When Li on Mg's site in MgO (Fm-3m) (charge 0, spin 1/2, about C4v symmetry, nucleus: O with 5 Mg at 2.06 to 2.09 Å and 1 Li at 2.15 Å, 3.0 Å from the atom with the most spin, mean of 4 alike) is calculated with r2SCAN on HSE06 geometries (remark: HSE06, which gave the structure, may spread the hole too far), the quadrupole coupling eQVzz/h of ¹⁷O is -0.93 MHz and the net spin on the atom (in its Voronoi cell) is 0.048 electrons. We ran detailed balance with unit sticking on r2SCAN+rVV10//rev-vdW-DF2 on SiCl4 adsorbed at the Si-terminated ZrSi2(021) surface, indexed with c < a < b (remark: the same calculation in rev-vdW-DF2 missed its lab check on binding energies) and found that its log10 of the desorption rate constant in s⁻¹ (200 °C) is 12.3, its log10 of the desorption rate constant in s⁻¹ (300 °C) is 12.8 and its log10 of the desorption rate constant in s⁻¹ (400 °C) is 13.1. We ran r²SCAN on polar orthorhombic (Pca21) HfO2 with La on 6.25% of the cation sites and Ta on 6.25% of the cation sites (polar-phase (001) in-plane lattice, ε_∥ = 0%, this phase in its lowest-energy epitaxial orientation, single quasirandom Hf28La2Ta2O64 supercell) (remark: not checked against measurements) and found that its energy relative to the polar Pca21 film is 0.0 meV per formula unit. We ran r2SCAN-D4//ωB97X-D3(BJ) on the gas-phase dissociative ionization e⁻ + SbCl2(OSiMe3) → SbCl(OSiMe3)⁺ + Cl + 2 e⁻ (remark: not checked against measurements) and found that its thermochemical threshold energy at 0 K is 10.96 eV. We ran optB88-vdW//rev-vdW-DF2 on the reaction CH2C(CH2)NCHCH* → CH2C(CH2)N* + C2H2* on Ni/Si-terminated NiSi(010) (axes b < a < c) (remark: not checked against measurements) and found that its reaction energy (each species adsorbed separately) is -0.20 eV. When gold at the gallium position in beta-gallium(III) oxide (charge -2, on the Ga site with 6 O at 1.94 to 2.07 Å, atom: Ga with 6 O at 1.87 to 2.06 Å, 3.1 Å from the defect) is calculated with r2SCAN ΔSCF (remark: such values missed their lab check, which had only other elements), the core-level Ga 2p binding-energy shift (relative to the same site in the perfect crystal) is -0.94 eV, the core-level Ga 2p binding-energy shift (relative to the mean over Ga's sites in the perfect crystal) is -0.98 eV, the initial-state part of the Ga 2p shift (relative to the same site in the perfect crystal) is -0.91 eV and the final-state (screening) part of the Ga 2p shift (relative to the same site in the perfect crystal) is -0.03 eV. When antimony at the nitrogen position in wurtzite aluminum nitride (total spin moment of 0 μB in the +4 charge state and 1 μB in the +3 charge state, with a metastable structure in the +3 charge state) is calculated with DD-r2SCAN (remark: one charge is never the lowest (negative U); the spin is unsure; a lower electronic state was found; an unsure charge correction; such values missed their lab check), the emission width at 0 K (electron capture at charge +4) is 0.53 eV. We ran r2SCAN molecular dynamics on the recoil ejection of HfCl from the surface of hydroxylated monoclinic HfO2(001), with 7.6 bridging OH per nm², then modified (OH replaced by Cl: 1.9 per nm²) (single-trajectory MD, 20.37 eV recoil of the whole HfCl group along the outward surface normal, 5 Hf-O bonds to the surface, Hf 2.25 Å below the highest atom, 1.06 nm² cell, 0 K, departing fragment including ligands taken along by the kicked atoms and excluding any that broke off) (remark: may be off, as the trajectory didn't conserve energy well) and found that its rise of the departing fragment (at 119.05 fs) is 3.52 Å, its rise of the departing fragment (at 146.44 fs) is 4.00 Å, its rise of the departing fragment (at 177.94 fs) is 4.50 Å, its rise of the departing fragment (at 209.44 fs) is 5.01 Å, its rise of the departing fragment (at 237.94 fs) is 5.50 Å and its rise of the departing fragment (at 267.94 fs) is 6.01 Å. When Ta in place of one Ni atom in the top plane of the ferromagnetic Ni(111) surface is calculated with RPBE on rescaled rev-vdW-DF2 geometries (remark: the same calculation in rev-vdW-DF2 missed its lab check on pure metals), the substitution energy (Ta taken from solid Ta, Ni returned to ferromagnetic solid Ni) is -0.57 eV and the segregation energy (from the like site 4.0 Å deep, negative if this site is favored) is 0.31 eV. We ran PBEsol on rescaled r2SCAN geometries on H trapped at a vacancy of W in WSi2 (I4/mmm) (remark: not checked against measurements) and found that its log10 of the vacancies per host atom needed to trap half of the H (100 °C) is -9.3, its log10 of the vacancies per host atom needed to trap half of the H (400 °C) is -5.4 and its log10 of the vacancies per host atom needed to trap half of the H (800 °C) is -3.6. When Pd at the Σ7 twist grain boundary on the (111) plane of fcc Cu (one solute per 1.16 nm² of boundary area) is calculated with r²SCAN (remark: only its sign was checked against measurements), the Rice-Wang change in the work of separation per solute atom (negative if embrittling) (solute at its most stable site on either fracture surface) is -0.18 eV and the change in the work of separation per area (solute at its most stable site on either fracture surface) is -0.02 J/m². When an atomic Cu adsorbate on the (100)-oriented surface of cubic titanium mononitride (Fm-3m) (vicinal (501), unreconstructed, [010] step direction, terrace width 10.5 Å, Cu in the middle of the terrace (1 N + 2 Ti of the terrace), 8.4 Å of step per Cu) is calculated with PBEsol (remark: not checked against measurements), the energy relative to its best terrace site is 0.00 eV. When the gas-phase protolysis Pt(MeCp)(CH3)3 + (CH3)3CNH2 → Pt((CH3)3CNH)(MeCp)(CH3)2 + CH4 is calculated with r2SCAN-D4//ωB97X-D3(BJ) (remark: the same calculation in ωB97M-V missed its lab check on transition metals' reaction enthalpies), the reaction enthalpy at 298 K is 20.6 kJ/mol. When GaAlAs2 (P-4m2) with Te on 3.12% of the As sites (6.8×10²⁰ cm⁻³) (ordered alloy, periodic array of neutral dopants, at the undoped r2SCAN lattice, no spin-orbit coupling) is calculated with LAK on r2SCAN geometries (remark: not checked against measurements), the dopant scattering potential for electrons (rms matrix element times cell volume, between states 1.11 Å⁻¹ apart and 0.00 eV from the band edge) is 16 eV Å³. When the reaction WCl6* + BH2* → WCl5* + BH2Cl* on W(110) is calculated with RPBE//rev-vdW-DF2 (remark: this method puts whole depositions too far uphill), the reaction energy (each species adsorbed separately) is -2.48 eV. We ran PW6B95-D3(BJ)//ωB97X-D3(BJ) on the gas-phase ligand-exchange reaction SiHCl3 + SnCl4 → SiCl4 + SnHCl3 (remark: not checked against measurements) and found that its reaction enthalpy at 298 K is -17.0 kJ/mol.